Within DFT (r2SCAN), the antiphase boundary on (112) in BP (space group F-43m) (cell with two inequivalent boundaries, repeated every 30 Å) (remark: not checked against measurements) is found to have a valence band edge relative to the perfect crystal's of 0.214 eV and a conduction band edge relative to the perfect crystal's of -0.352 eV.